DFT results

Sr2Au3Ga5 (Ibam) was studied in r2SCAN meta-GGA, where its lightness (L*) equals 85, its CIELAB red-green coordinate a* equals -2, its yellowness (b*) equals 7 and its C* equals 8.

Ni9Si4B2 (I-42m, No. 121) was studied in r2SCAN meta-GGA, where its lightness (L*) equals 76, its CIELAB red-green coordinate a* equals 0.00, its yellowness (b*) equals 3 and its C* equals 3.

Within r2SCAN meta-GGA, La2Ni3GaGe4 (P-4m2) is found to have a lightness (L*) of 74, a CIELAB red-green coordinate a* of 1, a yellowness (b*) of 2 and a C* of 2.

Within r2SCAN meta-GGA, EuAg2 (Imma) is found to have a lightness (L*) of 84, a CIELAB red-green coordinate a* of -1, a yellowness (b*) of 3 and a C* of 4.

Within r2SCAN meta-GGA, YbAl2Ge2 (P-3m1) is found to have a lightness (L*) of 71, a CIELAB red-green coordinate a* of 2, a yellowness (b*) of -6 and a C* of 6.

SrCuAgGe2 (I-4m2, No. 119) was studied in r2SCAN meta-GGA, where its lightness (L*) equals 68, its CIELAB red-green coordinate a* equals -3, its yellowness (b*) equals -4 and its C* equals 5.

CrCoAl5 (P4/mmm, No. 123) was studied in r2SCAN meta-GGA, where its lightness (L*) equals 74, its CIELAB red-green coordinate a* equals 3, its yellowness (b*) equals -2 and its C* equals 3.

CaPdAl (Imma, No. 74) was studied in r2SCAN meta-GGA, where its lightness (L*) equals 84, its CIELAB red-green coordinate a* equals -2, its yellowness (b*) equals 11 and its C* equals 11.

Within r²SCAN+rVV10, Hg2TeI (Ima2, No. 46) is found to have a lightness (L*) of 63, a CIELAB red-green coordinate a* of 2, a yellowness (b*) of -4 and a C* of 4.

CaRh2PdC (P4/mmm) was studied in r2SCAN meta-GGA, where its lightness (L*) equals 78, its CIELAB red-green coordinate a* equals 0.00, its yellowness (b*) equals 7 and its C* equals 7.

Within r2SCAN meta-GGA, CeRh (Cmcm, No. 63) is found to have a lightness (L*) of 78, a CIELAB red-green coordinate a* of 0.00, a yellowness (b*) of -4 and a C* of 4.

Ag3ZnGa3 (P63/m, No. 176) was studied in r2SCAN meta-GGA, where its lightness (L*) equals 92, its CIELAB red-green coordinate a* equals 0.00, its yellowness (b*) equals 0.00 and its C* equals 0.00.